{"formula": "amorphous phase of In-Ga-Zn-O with 3:2:1 cation stoichiometry", "case": "O atom (bonded to 2 In and 1 Ga at 1.89 to 2.18 Å), defect-free, quenched sample 1", "xc": "r2SCAN", "remark": "such values missed their lab check; a learned potential made the glass", "¹⁷O C_Q [MHz]": -2.88, "quadrupolar asymmetry": 0.64}
{"formula": "clean amorphous InGaZnO4", "case": "C atom (bonded to O and Co) of intact adsorbed CoCp(CO)2, coverage 0.86 per nm²", "xc": "HSE06 ΔSCF on r2SCAN+rVV10 geometries", "remark": "not checked against measurements; one small patch, and a learned potential made the glass; a bond of the surface opens; less sure, as electrons probably drifted into a level that the hole pulls down", "core-level C 1s binding-energy shift (relative to C bonded to O and Co in gaseous CoCp(CO)2) [eV]": 0.30}
{"formula": "amorphous phase of In-Ga-Zn-O with 10:1:1 cation stoichiometry", "case": "O atom (bonded to 4 In; 3.49 Å from the defect) at interstitial H (charge -1; as a hydroxyl; nearest metals In at 2.6 Å, In at 2.6 Å, In at 2.8 Å, In at 2.9 Å and In at 3.0 Å)", "xc": "r2SCAN", "remark": "not checked against measurements; a learned potential made the glass; it may ionize in a larger cell; metals trap two of the electrons, and in HSE06 such forms are almost never as stable as charge +1; includes a lasting rearrangement of the glass; without the cell's charged background, about 0.2 eV higher per unit of positive charge; with the core hole its sign may differ", "initial-state O 1s core-level binding energy shift relative to the O average in the defect-free film [eV]": 0.12, "O 1s binding energy shift without final-state effects, relative to the same atom in the absence of the defect [eV]": -0.04}
{"formula": "gaseous Hf(NH3)", "case": "name: amminehafnium", "xc": "B2GP-PLYP-D3(BJ)//ωB97X-D3(BJ)", "remark": "the singlet is spin-contaminated, so the true gap is probably about twice this", "singlet–triplet splitting ΔE_ST (singlet minus triplet, no ZPE) [eV]": 0.30}